WC predicts that La<sub>4</sub>Sr<sub>2</sub>BaO<sub>9</sub> (R3, rhombohedral) (remark: doubtful: it includes the strain energy of another functional's geometry) has a ΔE<sub>mix</sub> vs. R3 Ba<sub>3</sub>La<sub>4</sub>O<sub>9</sub> and R3 Sr<sub>3</sub>La<sub>4</sub>O<sub>9</sub> of 0.086 meV atom⁻¹.